(110) NiAu$_{4}$Cu$_{5}$ surface (space group No. 123), 8.2 Å film | GGA-PBEsol | surface energy: 1.57 J/m2
(001) Pt$_{2}$Ni surface (space group No. 139), 22.0 Å film | GGA-PBEsol | surface energy: 2.04 J/m2
(100) NbIr$_{2}$Cu surface (space group No. 139), 5.9 Å film | vdW-DF3-opt1 (remark: doubtful: it includes the strain energy of another functional's geometry) | surface energy: 3.05 J/m2
(110) HfTa$_{3}$Si$_{2}$ surface (space group No. 42), 8.8 Å film | r²SCAN | surface energy: 2.51 J/m2